DFT results

r2SCAN meta-GGA predicts that one He atom captured by the Ni monovacancy in NiAl in Pm3̄m, no. 221 (helium with 8 Al and 6 Ni in its coordination shell) (remark: not checked against measurements) has an interstitial He–vacancy binding energy without zero-point correction (positive = attractive) of 3.07 eV and an E_b of interstitial He to the vacancy (with ZPE, E_b > 0 for attraction) of 3.07 eV.

HSE06 on r²SCAN geometries predicts that an O atom (bonded to 3 Ga; 3.64 Å from the defect) at an O vacancy (charge 0; the missing O was bonded to 3 Ga; nearest metals Ga at 1.5 Å, Ga at 1.9 Å, Ga at 2.2 Å, Ga at 3.1 Å and Zn at 3.4 Å) in gallium zinc oxide (amorphous, 2 Ga per 1 Zn) (remark: such values missed their lab check; a learned potential made the glass; includes a lasting rearrangement of the glass) has a ¹⁷O quadrupole coupling C_Q (eQV_zz/h) of 6.35 MHz.